Task: estimate the r2SCAN meta-GGA result for TlInCl2 (P2_13).
Answer: magnetization M 0.00 μ_B/atom

Q: What does r2SCAN meta-GGA give for ZnScInSnO6 (R3)?
A: The shear modulus μ is 70 GPa and the E is 187 GPa.

Task: estimate the rev-vdW-DF2 result for Y2C3I (C2/m).
Answer: magnetization M 0.00 μ_B/atom

Q: What does r2SCAN+rVV10 give for NaAlP2S6 (C2)?
A: The formation energy from the elements is -0.76 eV/atom.

Q: What does the study of doping limits (r2SCAN+rVV10, against HSE06's band edges) give for Cu5Al25TeS39 (P1)?
A: The depth of the n-type pinning level below the bottom of the conduction band is 0.63 eV, the Fermi-level limit for hole doping, measured upward from the top of the valence band is 0.78 eV and the minimum of the electron and hole doping limits is 0.63 eV.

Q: What does HSE06 hybrid DFT give for δ-bismuth triborate?
A: The calculated direct gap E_g^dir is 5.51 eV.

Q: What does r2SCAN meta-GGA give for a (114)-oriented FeCoBe2 surface (I4/mmm) (remark: perhaps lowered by a distortion)?
A: The surface energy σ is 2.60 J m-2.

Task: estimate the r2SCAN meta-GGA result for a (021)-oriented GeSeF2 surface (Pna2_1).
Answer: surface energy σ 0.09 J m-2